First-principles data

| formula | space group | theory | unscreened free-carrier plasma energy ħω_p [eV] | minimum Drude plasma frequency over polarization directions [eV] | energy of the lowest plasmon mode [eV] | absorptance averaged over the solar spectrum in the opaque limit [%] | visible light transmission (VLT) through a 10 nm film [%] | hyperbolic window width [eV] |
|---|---|---|---|---|---|---|---|---|
| Hf3TaN | Pmn2_1 | DFT (r2SCAN) | 2.76 | 1.42 | 19.20 | 46 | 20 | 0.00 |